Simulation summary

r2SCAN+rVV10 run on α-AlF3(11-20), reaction Al(hfac)2* + F* + Hhfac(g) → Al(hfac)3* + HF(g) at a top Al atom (originally bonded to 5 F), 1.39 nm² cell (remark: not checked against measurements; a state may be metastable) finished: ΔE_uptake of the ligand = 1.01 eV
HSE06-D3(BJ)//r2SCAN+rVV10 run on GaF₃(01-12) plus one GaF₃ unit, reaction Ga(CH3)2* + F* + Al(CH3)3(g) → Ga(CH3)3* + AlF(CH3)2(g) at the added Ga atom (originally bonded to 6 F), 2.01 nm² supercell (remark: not checked against measurements; a state may be metastable) finished: ΔE_uptake of the ligand = -0.17 eV
r2SCAN+rVV10 run on non-crystalline HfF₄, reaction HfBr3* + F* + HBr(g) → HfBr4* + HF(g) at a top Hf atom (originally bonded to 6 F), 1.39 nm² supercell (remark: not checked against measurements; a state may be metastable; one site of one small amorphous model) finished: ΔE_uptake of the ligand = 0.91 eV
RPBE//r2SCAN+rVV10 run on CuCl2(001), reaction Cu* + Cl* + CH3OH(g) → Cu(OCH3)* + HCl(g) at a top Cu atom (originally bonded to 4 Cl), 1.67 nm² cell (remark: not checked against measurements; a lower magnetic state may exist; its electronic state is in doubt) finished: ΔE_uptake of the ligand = 0.44 eV